Simulation summary

Zn2SSe (Cm), uniaxial strain ∥ [100]: +1% by MS2 -> theoretical bandgap energy 1.98 eV
anosovite-type Ta3N5, +0.5% isotropic strain within the (100) plane by r2SCAN -> m_h* (harmonic average over directions) 0.549 m_0, strain energy 0.669 meV atom⁻¹, average in-plane stress (σ_xx + σ_yy)/2 (tensile > 0) 1.859 GPa
YAuZn (Pnma) by PET-OMAD-S (machine-learned potential) -> modulus of rigidity (Hill average) 24.37 GPa, Hill Young's modulus E_H 67.02 GPa, maximum phonon frequency at Γ (simulation cell) 198.6 cm^-1, Hill-averaged Poisson ratio 0.375, longitudinal acoustic velocity (polycrystalline average) 3.523 km s⁻¹, aggregate shear-wave velocity V_S 1.575 km s⁻¹
Ag2HgSnS2Te2 (Fmm2) by TASK -> theoretical minimum vertical band gap 0.286 eV
Cd5MgSTe5 (Pmm2) by PBEsol -> m_h* (harmonic average over directions) 0.205 m_0, median of the optical transition energies 4.383 eV
NiAg4 (Immm) by r2SCAN -> volume 15.9 Å3/atom
Ga2Al4P5As (P3m1), -1.5% isotropic strain within the (0001) plane by HSE06 -> unit-cell edge length a 3.831 Å, unit-cell parameter c 19.19 Å, density ρ 3.249 g/cm³, nearest-neighbor distance averaged over all atoms 2.357 Å, shortest Al nearest-neighbour distance 2.352 Å, longest Al–neighbour distance in the first coordination sphere 2.390 Å
Gd2Au2In (P4/mbm) by r2SCAN -> magnetic moment 3.00 μB/atom
Nb3TiSi2Sn2 (P-3m1), P-3m1 order with 5% unlike pairs by M06-SX (remark: doubtful: it includes the strain energy of another functional's geometry) -> ΔE relative to the P3m1 configuration 0.862 meV atom⁻¹
MgCoIr2B (P4/mmm) by BEEF-vdW -> DOS near E_F (about ±0.2 eV) 0.712 states/eV per atom
Hf2WAl2Ga (C2/m), shear strain of +6.75% between the [001] and [010] directions by r2SCAN+SOC -> DOS near E_F (about ±0.2 eV) 0.572 states/eV per atom
Al5AsSb4 (I-4) by GW (G0W0@r2SCAN) -> theoretical minimum vertical band gap 2.389 eV
Mg2Zn4Se5Te (Cm) by M11 -> theoretical minimum vertical band gap 7.101 eV
Cd3SbCl3 (Pm-3m), cell parameters taken from Cd3SbBr3 by optB88-vdW -> DOS near E_F (about ±0.2 eV) 0.138 states/eV per atom, modulus of rigidity (Hill average) 15.49 GPa, Hill Young's modulus E_H 39.70 GPa, elastic stiffness constant C11 60.84 GPa, elastic stiffness constant C12 15.02 GPa, elastic stiffness constant C44 11.86 GPa
B5N3As2 (Cm) by HSE06 -> theoretical bandgap energy 0.74 eV
InGaAl3Sb5 (Cm), +0.8% biaxial strain in the (001) plane by PET-OMat-S+D3(BJ) (machine-learned potential) -> strain energy 0.891 meV atom⁻¹, average in-plane stress (σ_xx + σ_yy)/2 (tensile > 0) 0.589 GPa
Bi2Se2S (R3m) by HSE06 -> theoretical minimum vertical band gap 0.958 eV, m_h* (harmonic average over directions) 0.284 m_0
AcInOSe2 (P4/nmm) by r2SCAN -> m_h* (harmonic average over directions) 0.512 m_0
YAgSe2 (R-3m) by SevenNet-0 (machine-learned potential) -> volume 24.4 Å3/atom
GeSiC (Ima2) by PBEsol -> DOS near E_F (about ±0.2 eV) 0.396 states/eV per atom
Nb2CrFe3 (P6_3/mmc), uniaxial strain ∥ [0001]: +2.4% by rMGGAC (remark: doubtful) -> magnetic moment 0.95 μB/atom
CaCoS2O8 (C2/m), uniaxial strain ∥ [100]: -1% by PBEsol -> volume 12.1 Å3/atom
Hf8V (I4/mmm), cell parameters taken from Ta8V by PBEsol -> DOS near E_F (about ±0.2 eV) 1.365 states/eV per atom
Pd5Cu (P4/mmm) by PBEsol -> DOS near E_F (about ±0.2 eV) 1.774 states/eV per atom, modulus of rigidity (Hill average) 54.32 GPa, Hill Young's modulus E_H 149.4 GPa, elastic stiffness constant C11 288.9 GPa, elastic stiffness constant C12 129.7 GPa, elastic stiffness constant C13 182.1 GPa